DFT results

The reaction ZrCl4 → ZrCl3* + Cl* (dissociative adsorption) on bare Si(100), with buckled dimers (p(2×2)) (periodic cell with a 1.18 nm² cross section) was studied in RPBE//r²SCAN+rVV10 (remark: not checked against measurements), where its ΔE_ads of the pre-reaction complex (negative when bound) equals -0.46 eV, its ΔE from reactants at infinite separation to product equals -0.67 eV and its reaction energy (from the separated reactants to the product, at the best site found) equals -1.00 eV.
The etch step (*O)2Si(OH)2 + H2O(g) → (*O)Si(OH)3 + *OH (H2O breaking the Si-O back bond, with a neighbouring group of the surface as the proton's relay; once the site has reacted with 1 H2O) on SiO2 (amorphous, OH surface density 4.1/nm²) (Si center with Si-O distances of 1.62, 1.63, 1.63 and 1.64 Å before reaction, 1.64 Å bond cleaved, 1.45 nm² simulation cell) was studied in RPBE//r²SCAN+rVV10 (remark: not checked against measurements; one patch of a glass that a learned potential made; one site of one small amorphous model; the surface is metastable, as it has a lower form), where its ΔE_ads prior to reaction (< 0 when bound) equals -0.36 eV, its energy of the product state with respect to the non-interacting reactants equals -0.20 eV and its reaction energy from separated reactants to product at the most favorable site found equals -0.52 eV.
The reaction SiH4(g) → SiH3* + H* (dissociative adsorption; SiH3 goes to the Ge atom and H to the Si atom) at two neighbouring rebonded atoms at a step's foot (bare Si and bare Ge) on otherwise H-terminated Si(001)-(2×1) with rebonded SB steps (4.73 nm² slab cell) was studied in rev-vdW-DF2//r²SCAN+rVV10 (remark: not checked against measurements), where its adsorption energy of the reactant before it reacts (negative values mean binding) equals -0.51 eV and its overall reaction energy, from the separated reactants to the product equals -2.20 eV.